First-principles data

a collision-limit estimate on ωB97M(2)//PBE0-D3(BJ) predicts that the gas-phase reaction Si(SiH3)F3 → Si(SiH3)F2 + F (remark: not checked against measurements) has a common logarithm of an upper bound on the high-pressure-limit rate constant in s⁻¹ at 200 °C of -54.9, a common logarithm of an upper bound on the high-pressure-limit rate constant in s⁻¹ at 300 °C of -42.1 and a common logarithm of an upper bound on the high-pressure-limit rate constant in s⁻¹ at 400 °C of -33.2.
a collision-limit estimate on ωB97M(2)//PBE0-D3(BJ) gives the gas-phase reaction Si(NMe2)3(OSiH3) → Si(NMe2)2(OSiH3) + NMe2 (remark: not checked against measurements) a common logarithm of an upper bound on the high-pressure-limit rate constant in s⁻¹ at 200 °C of -26.6, a common logarithm of an upper bound on the high-pressure-limit rate constant in s⁻¹ at 300 °C of -18.4 and a common logarithm of an upper bound on the high-pressure-limit rate constant in s⁻¹ at 400 °C of -12.7.
a collision-limit estimate on ωB97M-V//PBE0-D3(BJ) predicts that the gas-phase reaction ZnHPh → ZnH + Ph (remark: not checked against measurements) has a common logarithm of an upper bound on the high-pressure-limit rate constant in s⁻¹ at 200 °C of -20.4, a common logarithm of an upper bound on the high-pressure-limit rate constant in s⁻¹ at 300 °C of -13.7 and a common logarithm of an upper bound on the high-pressure-limit rate constant in s⁻¹ at 400 °C of -9.1.
a collision-limit estimate on ωB97M-V//PBE0-D3(BJ) predicts that the gas-phase reaction [Ga(NEt2)3]2 → 2 Ga(NEt2)3 (remark: not checked against measurements) has a common logarithm of an upper bound on the high-pressure-limit rate constant in s⁻¹ at 200 °C of 5.2, a common logarithm of an upper bound on the high-pressure-limit rate constant in s⁻¹ at 300 °C of 8.1 and a common logarithm of an upper bound on the high-pressure-limit rate constant in s⁻¹ at 400 °C of 10.0.
a collision-limit estimate on ωB97M(2)//PBE0-D3(BJ) predicts that the gas-phase reaction Cu(acac)2 → Cu(acac) + acac (acac: acetylacetonato) (remark: not checked against measurements) has a common logarithm of an upper bound on the high-pressure-limit rate constant in s⁻¹ at 200 °C of -9.6, a common logarithm of an upper bound on the high-pressure-limit rate constant in s⁻¹ at 300 °C of -4.3 and a common logarithm of an upper bound on the high-pressure-limit rate constant in s⁻¹ at 400 °C of -0.6.
a collision-limit estimate on CCSD(T)//PBE0-D3(BJ) predicts that the gas-phase reaction PbH3 → PbH2 + H (remark: not checked against measurements) has a common logarithm of an upper bound on the high-pressure-limit rate constant in s⁻¹ at 200 °C of 1.5, a common logarithm of an upper bound on the high-pressure-limit rate constant in s⁻¹ at 300 °C of 4.1 and a common logarithm of an upper bound on the high-pressure-limit rate constant in s⁻¹ at 400 °C of 5.8.
a collision-limit estimate on ωB97M(2)//PBE0-D3(BJ) predicts that the gas-phase reaction ScCl3(OMe2) → ScCl3 + Me2O (remark: not checked against measurements) has a common logarithm of an upper bound on the high-pressure-limit rate constant in s⁻¹ at 200 °C of 1.0, a common logarithm of an upper bound on the high-pressure-limit rate constant in s⁻¹ at 300 °C of 3.9 and a common logarithm of an upper bound on the high-pressure-limit rate constant in s⁻¹ at 400 °C of 5.9.
a collision-limit estimate on ωB97M-V//PBE0-D3(BJ) predicts that the gas-phase reaction As(NMe2) → As + NMe2 (remark: not checked against measurements; spin-contaminated; a ground state's spin is unsure) has a common logarithm of an upper bound on the high-pressure-limit rate constant in s⁻¹ at 200 °C of -6.4, a common logarithm of an upper bound on the high-pressure-limit rate constant in s⁻¹ at 300 °C of -2.4 and a common logarithm of an upper bound on the high-pressure-limit rate constant in s⁻¹ at 400 °C of 0.5.